Simulation summary

| crystal | symmetry | method | static dielectric constant κ |
|---|---|---|---|
| MoMnN2 | Pbcm | r2SCAN and PBEsol+U | 30.2 |
| strontium metaphosphate | P2_1/c | r²SCAN | 6.4 |
| MgGe(SO4)3 | R3c | r²SCAN | 6.3 |
| Mg2Ag2TeO6 | C2/m | r²SCAN | 6.8 |